First-principles data

Task: estimate the hybrid DFT (HSE06) result for GaBiS4 in Cmmm.
Answer: formation energy 0.0 eV/atom